Simulation summary

We ran r2SCAN with HSE06 band edges on the Mg(Pr) defect in NaPrO2 (No. 141) (remark: further charges may be stable) and found that its E_ZPL (electron capture, initial charge 0) is 3.55 eV, its Franck-Condon shift d_FC for capture of an electron by a center of charge 0 is 0.95 eV, its mean phonon energy ħω for electron capture at q = 0 is 46 meV, its lower-bound estimate of the Huang–Rhys parameter S for electron trapping in charge state 0 is 20.9, its classical ΔE_b for nonradiative electron capture at charge 0 is 1.77 eV and its emission maximum assuming radiative electron capture by a center of charge 0 is 2.60 eV.